Calculated properties

Crystal  Space group  Method  Transverse speed of sound in a polycrystal [km/s]  Elastic Debye temperature [K]
ZrCo2P2  I4/mmm  DFT-PBEsol  3.928  562.4
AgZnPSO3  P1  DFT-PBEsol  2.024  271.0
Ni2CuAl  Pmmm  optPBE-vdW  2.903  425.5
Cu2Ga4S6IBr  P1  PET-OMAD-S (machine-learned potential)  2.386  284.3
Ta3MoRu10Co2  I4/mmm  SevenNet-0 (machine-learned potential)  1.706  237.0
NaLi2WO3F3  R3  DFT-PBEsol  2.553  376.3
TiSnGe2O8  Immm  rigid-ion Morse (force field)  4.861  739.8
Ba2SrAlO  P4/mmm  DFT-PBEsol  2.225  237.6
SrCaPdGa  Amm2  DFT-PBEsol  1.854  206.4
CrWB8  Pmmm  MACE-MPA-0 (machine-learned potential)  5.702  934.6
ordered FrNa1.5Li0.5P  Pm  PET-MAD-S 1.6 (machine-learned potential)  1.306  139.5
Pb8Te7Se  Fmm2  PET-OMAD-S (machine-learned potential)  1.320  137.1
Fe5Sb3As  Imm2  PET-OMat-S (machine-learned potential)  2.382  313.3
CrPdAu2  P4/mmm  DFT-PBEsol  1.898  254.5
La2YGa6  R-3m  SevenNet-0 (machine-learned potential)  1.720  202.7
ordered BaIrAl3.5In0.5  P2/m  DFT-PBEsol  2.368  281.8
Ba3Sr3Ir3AlGa2  Cm  PET-OMat-S (machine-learned potential)  1.096  112.0
Cs8Ag3AuBi4  C2/m  PET-OMAD-S (machine-learned potential)  0.930  89.28
YScSi3Ge3  C2/m  PET-OMat-S (machine-learned potential)  3.149  390.4
Hf4PdPtNi2Si4  Pm  DFT-r2SCAN  2.822  363.1
FeAg5PdCu2  Fmm2  EAM (force field)  1.962  264.5
CdZn2STeSe  Cm  PET-MAD-S 1.6 (machine-learned potential)  2.113  239.3
MgCd3Te3Se  R3m  DFT-r2SCAN  1.664  173.4
Zr2Ir2SiGe  Pmn21  SevenNet-0 (machine-learned potential)  1.892  249.0